Q: What does LDA+SOC give for 1T-tungsten disulfide (P-3m1)?
A: The density of states within about 0.2 eV of the Fermi level is 0.406 states/eV per atom.

Q: What does r2SCAN+rVV10 give for MoTiSnS6 (P3m1)?
A: The volume is 20.0 Å³/atom.

Q: What does HSE06 give for BaSrCo4C4 (I422)?
A: The density of states within about 0.2 eV of the Fermi level is 0.292 states/eV per atom.

Q: What does r2SCAN+D3(BJ) give for ScBiSb2S3Te3 (Pm)?
A: The formation energy is -0.63 eV/atom.

Q: What does r2SCAN+rVV10 give for C6Al2Cl10N2S4 (P-1) (under an applied pressure of 1.5 GPa) (remark: doubtful)?
A: The electron effective mass is 1.82 m_e.

Q: What does HSE06 give for CsY2TlTe4 (P-6m2)?
A: The calculated band gap is 1.71 eV.

Task: estimate the r2SCAN result for ordered ScTe0.5S0.5 (P4/mmm) (in the unit cell of Sc2TeSe).
Answer: mean distance to the nearest neighbour 2.850 Å and mean distance from the S site to its 6 nearest neighbours 2.851 Å

Q: What does PET-OMat-S (machine-learned potential) give for Ta4Cr2C3 (P3m1)?
A: The elastic constant C44 is 75.96 GPa, the Poisson's ratio (Hill average) is 0.294, the longitudinal speed of sound in a polycrystal is 5.422 km/s, the transverse speed of sound in a polycrystal is 2.929 km/s and the elastic Debye temperature is 417.8 K.

Q: What does r2SCAN give for BaCaMnCoO5 (I4/mmm) (+1% uniaxial deformation along [001])?
A: The density of states within about 0.4 eV of the Fermi level is 0.216 states/eV per atom, the spin polarisation near the Fermi level is -59.90 %, the largest spin moment on one atom is 3.338 μB, the energy relative to the unstrained cell is -0.007 meV/atom and the uniaxial stress, positive in tension is 0.241 GPa.

Task: estimate the MACE-MPA-0 (machine-learned potential) result for La2CuIrAs2O2 (P-4m2) (under biaxial strain of -4.5% in the (001) plane).
Answer: volume 17.6 Å³/atom

Task: estimate the MACE-MPA-0 (machine-learned potential) result for Lu6TaO12 (R-3).
Answer: formation energy -3.64 eV/atom

Q: What does HSE06+D3(BJ) give for C16H11ClO (P1) (under biaxial strain of -0.5% in the (001) plane)?
A: The calculated smallest direct gap is 3.046 eV and the hole mass (harmonic mean over directions) is 2.519 m_e.